Calculated properties

Q: What does r²SCAN give for Ti8Ge2C3N3 (P-3m1)?
A: The mean Ti Bader volume is 8.5 Å3, the mean Ge Bader volume is 21.1 Å3, the mean C Bader volume is 12.5 Å3 and the mean N Bader volume is 11.6 Å3.

Q: What does r²SCAN+U+rVV10 give for RbNaFe2Br8 (C2/m)?
A: The mean Rb Bader volume is 30.4 Å3, the mean Na Bader volume is 9.6 Å3, the mean Fe Bader volume is 12.4 Å3 and the mean Br Bader volume is 40.8 Å3.

Task: estimate the r²SCAN+rVV10 result for Rb3GaCl6 (Cmc2_1).
Answer: mean Rb Bader volume 28.3 Å3, mean Ga Bader volume 10.8 Å3 and mean Cl Bader volume 35.1 Å3

Task: estimate the r²SCAN result for Pd2PtAg2 (R-3m).
Answer: mean Pd Bader volume 15.3 Å3, mean Pt Bader volume 16.4 Å3 and mean Ag Bader volume 15.9 Å3

Q: What does r²SCAN give for Y2PdZn (P2_1/m)?
A: The mean Y Bader volume is 17.4 Å3, the mean Pd Bader volume is 30.6 Å3 and the mean Zn Bader volume is 25.9 Å3.

Q: What does r²SCAN give for Y2Pt3Si5 (Ibam)?
A: The mean Y Bader volume is 14.8 Å3, the mean Pt Bader volume is 24.1 Å3 and the mean Si Bader volume is 13.6 Å3.

Task: estimate the r²SCAN+rVV10 result for SrLa2AlN (P4/mmm).
Answer: mean Sr Bader volume 19.8 Å3, mean La Bader volume 26.0 Å3, mean Al Bader volume 46.1 Å3 and mean N Bader volume 16.4 Å3

Task: estimate the r²SCAN result for Pt3Ga2As (Cmcm).
Answer: mean Pt Bader volume 20.4 Å3, mean Ga Bader volume 12.7 Å3 and mean As Bader volume 16.1 Å3

Task: estimate the r²SCAN+rVV10 result for Rb2Sc2PaS6 (C2/m).
Answer: mean Rb Bader volume 28.0 Å3, mean Sc Bader volume 10.3 Å3, mean Pa Bader volume 19.9 Å3 and mean S Bader volume 32.1 Å3

Task: estimate the r²SCAN result for ZrFe2CP (Cmcm).
Answer: mean Zr Bader volume 12.4 Å3, mean Fe Bader volume 10.3 Å3, mean C Bader volume 11.9 Å3 and mean P Bader volume 15.7 Å3

Q: What does r²SCAN give for MgMn2AuN (P4/mmm)?
A: The mean Mg Bader volume is 5.2 Å3, the mean Mn Bader volume is 11.6 Å3, the mean Au Bader volume is 28.3 Å3 and the mean N Bader volume is 12.4 Å3.

Q: What does r²SCAN give for Co4Ni8Rh (C2/m)?
A: The mean Co Bader volume is 10.4 Å3, the mean Ni Bader volume is 10.7 Å3 and the mean Rh Bader volume is 14.3 Å3.

Task: estimate the r²SCAN+rVV10 result for Cs6H4S (Cmcm).
Answer: mean Cs Bader volume 41.7 Å3, mean H Bader volume 19.4 Å3 and mean S Bader volume 41.8 Å3

Task: estimate the r²SCAN result for KNa6Au4 (P-6m2).
Answer: mean K Bader volume 27.6 Å3, mean Na Bader volume 11.0 Å3 and mean Au Bader volume 49.3 Å3

Q: What does r²SCAN+rVV10 give for Rb6SnBr8 (R-3)?
A: The mean Rb Bader volume is 28.3 Å3, the mean Sn Bader volume is 23.4 Å3 and the mean Br Bader volume is 42.9 Å3.

Q: What does r²SCAN+rVV10 give for ZnTc2O8 (P-3m1)?
A: The mean Zn Bader volume is 8.3 Å3, the mean Tc Bader volume is 10.9 Å3 and the mean O Bader volume is 16.8 Å3.